GAM gives Ni substituting for Cu (site 2 of 2) in Y2Cu2Te (P-6m2) (1 in 12) (remark: doubtful: it includes the strain energy of another functional's geometry) a substitutional energy of -0.36 eV.

LDA predicts that ordered Sn1.75Si0.25GeC (Cm) (remark: doubtful: it includes the strain energy of another functional's geometry) has a heat of formation of 0.54 eV per atom.

r2SCAN predicts that Mn substituting for Ti in Ti2Pd2InGa (P-6m2) (1 in 12) has a cell length a of 4.502 Å, a lattice parameter c of 5.590 Å, a doped-site bond distance d_avg, averaged over the 14 nearest neighbours of 2.938 Å and an atomic volume change ΔΩ/Ω_0 of 0.934 %.

HSE03 gives Cu2AgLiBa2As4 (P-4m2) a computed band gap of 0.00 eV.